Simulation summary

Au$_2$CuPd$_5$ (I4/mmm) by EAM (force field) -> lowest zone-center optical phonon frequency (negative if imaginary) 59.45 1/cm
AgCuFr$_2$O$_4$ (Amm2), [100] axis strained uniaxially by +2% by HSE -> lowest zone-center optical phonon frequency (negative if imaginary) 38.37 1/cm
ordered Mg$_{0.5}$Zn$_{0.5}$Pd (Cmmm) by GGA-PBEsol -> lowest zone-center optical phonon frequency (negative if imaginary) 73.15 1/cm, λ$_e$-ph 0.163, electronic MFP λ$_e$ (T = 300 K) 30.45 nm
InGa5Bi6 (P3m1), -3% biaxial strain in the (0001) plane, other dimensions held by PET-OMAD-S (machine-learned potential) -> lowest zone-center optical phonon frequency (negative if imaginary) 12.12 1/cm
CGe$_5$Si$_2$ (Cmm2), at a pressure of 12 GPa by HSE -> lowest zone-center optical phonon frequency (negative if imaginary) 79.41 1/cm
CsKO$_4$Sb$_2$ (C2) by GGA-PBEsol -> lowest zone-center optical phonon frequency (negative if imaginary) 50.54 1/cm, direction-averaged optical dielectric constant 3.604, directionally averaged long-wavelength refractive index 1.899
CuLuSi (P6$_3$mc), biaxially strained by +3% in the (0001) plane by PET-OMat-S (machine-learned potential) -> lowest zone-center optical phonon frequency (negative if imaginary) 93.55 1/cm
CsCl-type ruthenium monosilicide (Pm$\bar{3}$m), under +1.12% shear between [110] and [001] by PET-OMAD-S (machine-learned potential) -> lowest zone-center optical phonon frequency (negative if imaginary) 227.5 1/cm
Pb5Se4Te (R-3m), +2% biaxial strain in the (0001) plane, other dimensions held by r²SCAN -> lowest zone-center optical phonon frequency (negative if imaginary) -39.34 1/cm
AlGaInN$_4$Y (Pm) by r²SCAN -> lowest zone-center optical phonon frequency (negative if imaginary) 105.5 1/cm, direction-averaged optical dielectric constant 6.091, directionally averaged long-wavelength refractive index 2.468
AlAs$_2$In$_3$Sb$_2$ (Cmm2), [010] axis strained uniaxially by +1% by BEEF-vdW (remark: doubtful: differences from other cells or methods may come from unequal k-meshes, smearings or other settings) -> lowest zone-center optical phonon frequency (negative if imaginary) 40.98 1/cm
CdMg$_2$S$_4$Zn (P$\bar{4}$m2) by MACE-MPA-0 (machine-learned potential) -> lowest zone-center optical phonon frequency (negative if imaginary) 50.37 1/cm
As$_4$Ga$_4$HgSe (R3m) by PET-OMAD-S+D3(BJ) (machine-learned potential) -> lowest zone-center optical phonon frequency (negative if imaginary) 19.77 1/cm
HfO$_8$Si$_2$Sn (Cmm2) by PET-OMAD-S (machine-learned potential) -> lowest zone-center optical phonon frequency (negative if imaginary) 68.89 1/cm
digallium pentatelluride (I4/m), [100] axis strained uniaxially by +1.5% by r²SCAN -> lowest zone-center optical phonon frequency (negative if imaginary) 65.26 1/cm
L12 trinickel silicide, [110] axis strained uniaxially by -1% by GFN1-xTB (tight binding) -> lowest zone-center optical phonon frequency (negative if imaginary) -48.82 1/cm
Cd3SnS3Se (R3m), on the lattice of Pb3SnS3Se by PET-OMAD-S (machine-learned potential) -> lowest zone-center optical phonon frequency (negative if imaginary) -42.29 1/cm
Ca$_2$LaNbO$_6$ (R3) by MACE-MPA-0 (machine-learned potential) -> lowest zone-center optical phonon frequency (negative if imaginary) 124.2 1/cm
AsF$_5$Na$_2$ (I4mm) by HSE -> lowest zone-center optical phonon frequency (negative if imaginary) -92.25 1/cm
AlLaSSe (Pm) by MACE-MPA-0 (machine-learned potential) -> lowest zone-center optical phonon frequency (negative if imaginary) 98.78 1/cm
CdHgSeTe (P3m1) by GGA-PBEsol -> lowest zone-center optical phonon frequency (negative if imaginary) 19.13 1/cm
FeIr$_7$ (Fm$\bar{3}$m) by HSE (remark: not the ground state) -> lowest zone-center optical phonon frequency (negative if imaginary) 101.4 1/cm
MgPt$_3$S$_8$ (R$\bar{3}$m) by HSE06+D3(BJ) -> lowest zone-center optical phonon frequency (negative if imaginary) 81.48 1/cm
In2GaP3 (P3m1), -0.75% biaxial strain in the (0001) plane by GGA-PBEsol -> lowest zone-center optical phonon frequency (negative if imaginary) 46.27 1/cm, average κ$_L$ at 300 K 33.19 W/m·K, 300 K lattice thermal conductivity (LTC) transverse to the c axis 33.93 W/m·K, phonon thermal conductivity along the c-axis at 300 K 31.71 W/m·K, average lattice thermal conductivity of the isotopically pure crystal at 300 K 33.78 W/m·K